Q: What does RPBE give for diffusion of Ag along the coincidence interface between Cu(111) and N-terminated TiN(111) (matched at 4:3 surface cells, rotated by 30°, TiN strained by -2.4% and -2.4%) (remark: the same calculation in r2SCAN missed its lab check; an idealized interface)?
A: The ΔE_sub of Ag relative to the most stable Ag state there is 0.00 eV and the excess energy of the Ag_Cu–V_Cu defect complex over the most favorable Ag state there is 0.05 eV.